Computed values

crystal; space group; system; functional; remark; transition level above valence band (+1/0) [eV]
h-boron nitride; P6₃/mmc, #194; Al_B–Al_B complex; r2SCAN; Al_B–Al_B(0) has rearranged away from the named sites; -0.03